Simulation summary

GaAl₅As₆ (P2) by r2SCAN meta-GGA => lattice constant a 5.675 Å, lattice constant b 5.675 Å, lattice constant c 8.974 Å
ZrTiN₂ (C2), substitutional Fe on the Ti site (Fe_Ti) (site 2 of 3), 1 in 8 by DFT (PBEsol) => lattice constant a 10.79 Å, lattice constant b 6.243 Å, lattice constant c 5.367 Å, mean distance from the doped site to its 6 nearest neighbours 2.209 Å, change in volume per atom 0.214 %